{"compound": "amorphous Ga-Zn oxide (Ga:Zn = 5:1)", "system": "Zn atom (with a share of the trapped electrons; neighbours O at 1.93, 2.03 and 2.07 Å; nearest metal Ga at 2.48 Å; 1.55 Å from the defect) at an O vacancy holding one H (charge -1; as H on metal; the missing O was bonded to 2 Ga and 2 Zn; nearest metals Zn at 1.6 Å, Ga at 1.8 Å, Ga at 2.1 Å, Zn at 2.2 Å and Ga at 3.2 Å)", "method": "LAK ΔSCF on r2SCAN geometries", "remark": "not checked against measurements; a learned potential made the glass; metals trap two of the electrons; without the cell's charged background, about 0.2 eV higher per unit of positive charge", "core-electron binding energy shift ΔCEBE of Zn 2p from the Zn mean in the defect-free film [eV]": -0.51}
{"compound": "amorphous Ga-Zn mixed oxide with a molar Ga-to-Zn ratio of 1:1", "system": "Zn atom (neighbours O at 1.97, 2.03, 2.04, 2.12 and 2.48 Å; nearest metal Ga at 2.87 Å), sample 7, generated by quenching, no defect introduced", "method": "HSE06 ΔSCF on r2SCAN geometries", "remark": "not checked against measurements; a learned potential made the glass", "core-electron binding energy shift ΔCEBE of Zn 2p from the Zn mean in the defect-free film [eV]": 0.27}
{"compound": "amorphous Ga-Zn oxide (Ga:Zn = 1:2)", "system": "Zn atom (neighbours O at 1.96, 2.03, 2.09, 2.19 and 2.42 Å; nearest metal Zn at 2.79 Å), defect-free, quenched sample 7", "method": "HSE06 ΔSCF on r2SCAN geometries", "remark": "not checked against measurements; a learned potential made the glass", "core-electron binding energy shift ΔCEBE of Zn 2p from the Zn mean in the defect-free film [eV]": 0.29}
{"compound": "amorphous In-Ga-Zn oxide (In:Ga:Zn = 5:1:6)", "system": "Zn atom (neighbours O at 1.90, 1.96, 1.98 and 1.98 Å; nearest metal In at 3.06 Å; 2.43 Å from the defect) at interstitial H (charge +1; as a hydroxyl; nearest metals Zn at 2.4 Å, Zn at 2.4 Å, In at 2.6 Å, Ga at 2.7 Å and In at 2.9 Å)", "method": "r2SCAN ΔSCF", "remark": "not checked against measurements; a learned potential made the glass; without the cell's charged background, about 0.2 eV higher per unit of positive charge", "core-electron binding energy shift ΔCEBE of Zn 2p from the Zn mean in the defect-free film [eV]": 0.29}
{"compound": "amorphous In-Zn mixed oxide with a molar In-to-Zn ratio of 1:2", "system": "Zn atom (with a share of the trapped electrons; neighbours O at 1.88 and 1.95 Å; nearest metal Zn at 2.44 Å; 2.88 Å from the defect) at an O vacancy holding one H (charge -1; as H on metal; the missing O was bonded to 4 Zn; nearest metals Zn at 1.8 Å, Zn at 1.8 Å, Zn at 2.0 Å, Zn at 2.1 Å and Zn at 2.9 Å)", "method": "HSE06 ΔSCF on r2SCAN geometries", "remark": "not checked against measurements; a learned potential made the glass; it may ionize in a larger cell; metals trap two of the electrons, and in HSE06 such forms are almost never as stable as charge +1; without the cell's charged background, about 0.2 eV higher per unit of positive charge", "core-electron binding energy shift ΔCEBE of Zn 2p from the Zn mean in the defect-free film [eV]": 0.06}
{"compound": "amorphous mixed oxide of indium, gallium and zinc in the atomic proportions 2:1:3", "system": "Zn atom (with a share of the trapped electrons; neighbours O at 1.95 and 2.04 Å; H at 1.74 Å; nearest metal In at 2.57 Å; 1.15 Å from the defect) at an O vacancy holding one H (charge -1; as H on metal; the missing O was bonded to 1 In and 2 Zn; nearest metals Zn at 1.2 Å, In at 1.8 Å, Zn at 2.0 Å, Zn at 3.2 Å and Zn at 3.3 Å)", "method": "HSE06 ΔSCF on r2SCAN geometries", "remark": "not checked against measurements; a learned potential made the glass; it may ionize in a larger cell; metals trap two of the electrons, and in HSE06 such forms are almost never as stable as charge +1; without the cell's charged background, about 0.2 eV higher per unit of positive charge", "core-electron binding energy shift ΔCEBE of Zn 2p from the Zn mean in the defect-free film [eV]": 0.11}
{"compound": "amorphous In-Zn mixed oxide with a molar In-to-Zn ratio of 1:5", "system": "Zn atom (neighbours O at 1.88, 1.89 and 1.89 Å; nearest metal Zn at 2.74 Å; 2.58 Å from the defect) at an O vacancy (charge +2; the missing O was bonded to 2 In and 2 Zn; nearest metals Zn at 2.0 Å, In at 2.4 Å, Zn at 2.6 Å, In at 2.9 Å and Zn at 3.3 Å)", "method": "LAK ΔSCF on r2SCAN geometries", "remark": "not checked against measurements; a learned potential made the glass; without the cell's charged background, about 0.2 eV higher per unit of positive charge", "core-electron binding energy shift ΔCEBE of Zn 2p from the Zn mean in the defect-free film [eV]": 0.70}
{"compound": "amorphous mixed oxide of indium, gallium and zinc in the atomic proportions 1:2:1", "system": "Zn atom (neighbours O at 1.89, 1.97, 1.98 and 2.00 Å; nearest metal Zn at 2.66 Å), sample 7, generated by quenching, no defect introduced", "method": "LAK ΔSCF on r2SCAN geometries", "remark": "not checked against measurements; a learned potential made the glass", "core-electron binding energy shift ΔCEBE of Zn 2p from the Zn mean in the defect-free film [eV]": 0.15}
{"compound": "low-density a-InGaZnO₄ model with ρ = 5.53 g·cm⁻³", "system": "Zn atom (neighbours O at 1.94, 1.97, 1.99 and 2.10 Å; nearest metal Zn at 2.93 Å; 3.66 Å from the defect) at interstitial H (charge +1; as a hydroxyl; nearest metals Ga at 2.3 Å, Zn at 2.3 Å, Zn at 2.7 Å, Ga at 2.8 Å and In at 3.0 Å)", "method": "LAK ΔSCF on r2SCAN geometries", "remark": "not checked against measurements; a learned potential made the glass; without the cell's charged background, about 0.2 eV higher per unit of positive charge", "core-electron binding energy shift ΔCEBE of Zn 2p from the Zn mean in the defect-free film [eV]": 0.55}
{"compound": "amorphous mixed oxide of indium, gallium and zinc in the atomic proportions 1:4:1", "system": "Zn atom (neighbours O at 1.94, 2.01 and 2.03 Å; H at 1.62 Å; nearest metal Ga at 2.92 Å; 1.57 Å from the defect) at an O vacancy holding one H (charge +1; as H on metal; the missing O was bonded to 2 Ga and 1 Zn; nearest metals Zn at 1.6 Å, Ga at 1.7 Å, Ga at 3.1 Å, Ga at 3.1 Å and Ga at 3.3 Å)", "method": "HSE06 ΔSCF on r2SCAN geometries", "remark": "not checked against measurements; a learned potential made the glass; without the cell's charged background, about 0.2 eV higher per unit of positive charge", "core-electron binding energy shift ΔCEBE of Zn 2p from the Zn mean in the defect-free film [eV]": 0.22}
{"compound": "amorphous Ga-Zn oxide (Ga:Zn = 1:5)", "system": "Zn atom (with a share of the trapped electrons; neighbours O at 1.79, 1.83 and 2.50 Å; nearest metal Zn at 2.81 Å; 2.21 Å from the defect) at an O vacancy (charge 0; the missing O was bonded to 1 Ga and 2 Zn; nearest metals Ga at 1.5 Å, Zn at 1.5 Å, Zn at 2.2 Å, Zn at 3.2 Å and Zn at 3.6 Å)", "method": "HSE06 ΔSCF on r2SCAN geometries", "remark": "not checked against measurements; a learned potential made the glass", "core-electron binding energy shift ΔCEBE of Zn 2p from the Zn mean in the defect-free film [eV]": 0.64}
{"compound": "amorphous In-Zn mixed oxide with a molar In-to-Zn ratio of 1:1", "system": "Zn atom (with a share of the trapped electrons; neighbours O at 1.95, 1.98 and 2.06 Å; nearest metal In at 2.75 Å; 2.77 Å from the defect) at interstitial H (charge -1; as a hydroxyl; nearest metals Zn at 2.4 Å, Zn at 2.5 Å, Zn at 2.8 Å, Zn at 2.8 Å and Zn at 2.8 Å)", "method": "LAK ΔSCF on r2SCAN geometries", "remark": "not checked against measurements; a learned potential made the glass; it may ionize in a larger cell; metals trap two of the electrons, and in HSE06 such forms are almost never as stable as charge +1; without the cell's charged background, about 0.2 eV higher per unit of positive charge", "core-electron binding energy shift ΔCEBE of Zn 2p from the Zn mean in the defect-free film [eV]": -0.23}
{"compound": "amorphous Ga-Zn oxide (Ga:Zn = 2:1)", "system": "Zn atom (with a share of the trapped electrons; neighbours O at 2.01, 2.10 and 2.11 Å; nearest metal Ga at 2.40 Å; 1.58 Å from the defect) at an O vacancy with one H 2.5 Å away (charge -1; as H on metal; the missing O was bonded to 2 Ga and 2 Zn; the metals nearest to the vacant site are Zn at 1.6 Å, Ga at 2.1 Å, Ga at 2.2 Å, Zn at 2.4 Å and Ga at 3.6 Å)", "method": "r2SCAN ΔSCF", "remark": "not checked against measurements; a learned potential made the glass; metals trap two of the electrons; without the cell's charged background, about 0.2 eV higher per unit of positive charge", "core-electron binding energy shift ΔCEBE of Zn 2p from the Zn mean in the defect-free film [eV]": -0.06}
{"compound": "amorphous mixed oxide of indium, gallium and zinc in the atomic proportions 3:2:1", "system": "Zn atom (with a share of the trapped electrons; neighbours O at 1.96, 2.06 and 2.16 Å; nearest metal Ga at 2.33 Å; 1.83 Å from the defect) at an O vacancy holding one H (charge -1; as H on metal; the missing O was bonded to 1 In, 1 Ga and 2 Zn; nearest metals Ga at 1.8 Å, Zn at 1.8 Å, In at 2.4 Å, Zn at 2.4 Å and Ga at 2.6 Å)", "method": "LAK ΔSCF on r2SCAN geometries", "remark": "not checked against measurements; a learned potential made the glass; it may ionize in a larger cell; metals trap two of the electrons, and in HSE06 such forms are almost never as stable as charge +1; without the cell's charged background, about 0.2 eV higher per unit of positive charge", "core-electron binding energy shift ΔCEBE of Zn 2p from the Zn mean in the defect-free film [eV]": -0.07}
{"compound": "amorphous In-Zn mixed oxide with a molar In-to-Zn ratio of 2:1", "system": "Zn atom (neighbours O at 2.11, 2.12, 2.15 and 2.25 Å; H at 1.64 Å; nearest metal Zn at 3.14 Å; 1.64 Å from the defect) at interstitial H (charge -1; as H on metal; nearest metals Zn at 1.6 Å, Zn at 2.4 Å, In at 2.7 Å, In at 3.3 Å and In at 3.4 Å)", "method": "LAK ΔSCF on r2SCAN geometries", "remark": "not checked against measurements; a learned potential made the glass; usually not the lowest form at this charge; without the cell's charged background, about 0.2 eV higher per unit of positive charge", "core-electron binding energy shift ΔCEBE of Zn 2p from the Zn mean in the defect-free film [eV]": 0.01}
{"compound": "zinc-blende ZnSe", "space_group": "F-43m", "system": "Pb on Zn's site, charge +2, atom: Zn with 4 Se at 2.42 to 2.53 Å, 4.1 Å from the defect", "method": "r2SCAN ΔSCF", "remark": "such values missed their lab check, which had only other elements", "E_B(Zn 2p) − E_B(Zn 2p, perfect crystal) [eV]": 0.71, "initial-state contribution to the Zn 2p core-level shift relative to the perfect crystal [eV]": 0.75, "final-state contribution to the Zn 2p core-level shift relative to the perfect crystal [eV]": -0.04}
{"compound": "amorphous mixed oxide of indium, gallium and zinc in the atomic proportions 1:3:2", "system": "Zn atom (neighbours O at 1.93, 1.94, 1.97 and 2.03 Å; nearest metal Ga at 2.83 Å; 3.93 Å from the defect) at interstitial H (charge +1; as a hydroxyl; nearest metals Ga at 2.4 Å, In at 2.5 Å, In at 2.5 Å, Zn at 2.7 Å and Ga at 2.9 Å)", "method": "LAK ΔSCF on r2SCAN geometries", "remark": "not checked against measurements; a learned potential made the glass; without the cell's charged background, about 0.2 eV higher per unit of positive charge", "core-electron binding energy shift ΔCEBE of Zn 2p from the Zn mean in the defect-free film [eV]": 0.05}